Simulation summary

HSE06 predicts that V_Al near the Si<sub>3</sub>N<sub>4</sub>/Al<sub>0.25</sub>Ga<sub>0.75</sub>N interface on the polar faces of Al<sub>0.25</sub>Ga<sub>0.75</sub>N (Al<sub>0.25</sub>Ga<sub>0.75</sub>N (000-1) N-face against Si<sub>3</sub>N<sub>4</sub>, interface 2, 3.9 Å into Al<sub>0.25</sub>Ga<sub>0.75</sub>N, site bonded to 4 N) (remark: one site in one model; the defect moves or rebonds away from this site; this method missed its lab check) has a transition level above valence band of Al0.25Ga0.75N (+3/+1) of 1.03 eV, a transition level below conduction band of Al0.25Ga0.75N (+3/+1) of 2.69 eV, a transition level above valence band of amorphous Si3N4 (+3/+1) of 0.60 eV and a transition level below conduction band of amorphous Si3N4 (+3/+1) of 3.84 eV.

TASK gives V_N near the SiO<sub>2</sub>/Al<sub>0.25</sub>Ga<sub>0.75</sub>N interface on the polar faces of Al<sub>0.25</sub>Ga<sub>0.75</sub>N (0.7 Å into the Al0.25Ga0.75N from interface 2, the N face, (000-1), of Al0.25Ga0.75N against SiO2, at a site bonded to 1 Al + 2 Ga + 1 Si) (remark: one site in one model; a metastable level in HSE06; the defect moves or rebonds away from this site; includes a wider rearrangement of the stack; its rebonding leaves an atom further out short of a bond; the same calculation in HSE06 missed its lab check) a transition level above valence band of Al0.25Ga0.75N (+3/+2) of 1.78 eV and a transition level above valence band of Al0.25Ga0.75N (+2/+1) of 0.37 eV.